DFT results

[r²SCAN] SrTa2Sb2O9 in Fmm2: density = 7.12 g/cm^3, E_compound − E_competing phases = 34 meV/atom, cohesion energy = 6.04 eV atom⁻¹
[r2SCAN+rVV10] Sb3AsTe3 in R3m: density = 6.44 g/cm^3, E_compound − E_competing phases = 27 meV/atom, cohesion energy = 2.78 eV atom⁻¹, DOS(E_F) = 0.04 per eV per atom
[r²SCAN] hcp Ru: density = 12.44 g/cm^3, E_compound − E_competing phases = 1 meV/atom, cohesion energy = 6.30 eV atom⁻¹, DOS(E_F) = 0.77 per eV per atom [experiment: density 12.41 g/cm³ (hcp, 298 K, uncertain), cohesive energy 650.6 kJ/mol (sublimation enthalpy at 298 K)]
[r²SCAN] SrCrReO6 in P312: density = 5.78 g/cm^3, E_compound − E_competing phases = 41 meV/atom, cohesion energy = 5.67 eV atom⁻¹
[r²SCAN] Ti9In3O2 in C2/m: density = 6.10 g/cm^3, E_compound − E_competing phases = 37 meV/atom, cohesion energy = 4.90 eV atom⁻¹, DOS(E_F) = 0.51 per eV per atom
[r²SCAN] HeV12Mo24C24 in R-3, no spin: density = 8.04 g/cm^3, cohesion energy = 6.35 eV atom⁻¹, DOS(E_F) = 0.479 per eV per atom
[r²SCAN] Rb3(CO3)F in R-3c: density = 3.72 g/cm^3, E_compound − E_competing phases = 6 meV/atom, cohesion energy = 4.53 eV atom⁻¹
[r²SCAN] RaSrTa4N8 in P-31m: density = 7.93 g/cm^3, E_compound − E_competing phases = -50 meV/atom, cohesion energy = 6.59 eV atom⁻¹
[r2SCAN+U] K2BaMnV2O8 in P-3m1: density = 4.00 g/cm^3, E_compound − E_competing phases = -25 meV/atom
[r2SCAN+rVV10] Zr9Cu2Bi6 in P312, treated as non-magnetic: density = 9.52 g/cm^3, cohesion energy = 5.03 eV atom⁻¹, DOS(E_F) = 0.54 per eV per atom
[r²SCAN] Cu5Si in R32: density = 8.32 g/cm^3, E_compound − E_competing phases = 15 meV/atom, cohesion energy = 4.08 eV atom⁻¹, DOS(E_F) = 0.28 per eV per atom [experiment: Cu5Si (γ, β-Mn type, P4132): density 7.94 g/cm³]
[r²SCAN] KLiS in P63/mmc: density = 1.90 g/cm^3, cohesion energy = 3.17 eV atom⁻¹
[r2SCAN+rVV10] TiTe5 in Cmcm: density = 5.94 g/cm^3, E_compound − E_competing phases = 5 meV/atom, cohesion energy = 3.32 eV atom⁻¹, DOS(E_F) = 0.11 per eV per atom
[r²SCAN] Zr5Ge3 in P63/mcm: density = 7.05 g/cm^3, E_compound − E_competing phases = -13 meV/atom, cohesion energy = 5.89 eV atom⁻¹, DOS(E_F) = 0.42 per eV per atom [experiment: density 7.29 g/cm³ (Mn5Si3 type, x-ray density)]
[r2SCAN+rVV10] MgScAlO4 in R3m: density = 3.56 g/cm^3, E_compound − E_competing phases = 58 meV/atom, cohesion energy = 6.45 eV atom⁻¹
[r²SCAN] MgCd3Se4 in P-43m: density = 4.99 g/cm^3, E_compound − E_competing phases = 3 meV/atom, cohesion energy = 2.82 eV atom⁻¹